At the PBEsol level, ordered NpAs₀.₇₅P₀.₂₅ in Im3̄m shows a bulk modulus K of 113 GPa.
According to optB88-vdW, the (110) surface of HfZrRuRh in F-43m (6.9 Å film) has a calculated E_gap of 0.00 eV.
At the HISS level, Ca2ScAg3 in P4/mmm shows a DOS within ~0.4 eV of E_F of 0.562 states/eV per atom.
According to r2SCAN, Be3HgS4 in P-43m has a ΔE_f of -0.88 eV atom⁻¹.
According to r2SCAN+D3(BJ)-ATM, Zr₂O in Pnnm has a DOS within ~0.2 eV of E_F of 0.407 states/eV per atom.
At the N12 level, a neutral S vacancy in NpS in Pm-3m (32-atom cell, Np-rich) (remark: doubtful: it includes the strain energy of another functional's geometry) shows a formation enthalpy of 1.68 eV.
According to r2SCAN+D3(BJ)-ATM, Bi substituting for Se (4-fold site) in Sr2SnSe4 in Ama2 (1 in 16) has a calculated largest spacing between adjacent energy levels near the Fermi level of 0.680 eV and a calculated HOMO-LUMO gap of 0.680 eV.
According to r2SCAN+SOC, a Cd dopant on an Ag site (Cd(Ag)) (site 3 of 3) in CuAg₃ in P4/nmm (1 out of 24) has a DOS within ~0.4 eV of E_F of 0.283 states/eV per atom.
At the r2SCAN level, a Li dopant on a Si site (Li(Si)) in PdNbSi in Pnma (Li doping level: 12.5%) shows a DOS within ~0.4 eV of E_F of 0.509 states/eV per atom.
According to r2SCAN, a neutral Ta antisite on the Nb site (Ta(Nb)) in ordered Ta₀.₈Nb₀.₂ in I4/m (25-atom simulation cell, Nb-rich chemical potentials) has a formation enthalpy of 0.02 eV.
According to MACE-MPA-0 (machine-learned potential), La₅CS₄ in I4/m has a lowest q = 0 optical phonon frequency ν_opt (minus sign if imaginary) of -64.56 cm^-1.
At the PBEsol+DMFT level, a Ru dopant on an Ir site (Ru(Ir)) in Al₄Ni₂CoIr in R3̄m (1 out of 4) shows a maximum long-time d-shell magnetic moment in the paramagnetic phase of 0.422 μ_B and a highest instantaneous on-site magnetic moment of the d electrons of 1.355 μ_B.